| Crystal | Symmetry | Case | Theory | Defect bond length d_N-Be from a single-k-point calculation in the 64-site supercell [angstrom] |
|---|---|---|---|---|
| zinc-blende gallium monoarsenide | F-43m, No. 216 | N substituting for As complexed with Be substituting for Ga (NAs–BeGa), -1 charge state, C_3v configuration | HSE06 at r²SCAN's lattice | 1.777 |